| compound | system | method | remark | q for E_VBM ≤ E_F ≤ E_CBM in a-InGa3Zn2O8 [e] |
|---|---|---|---|---|
| Ge_Al near the a-Al2O3/a-InGa3Zn2O8 interface | 0.1 Å from interface 1 in a-InGa3Zn2O8, coordinated by 5 O | r2SCAN meta-GGA | one site in one model; shallow levels aren't counted | 1 |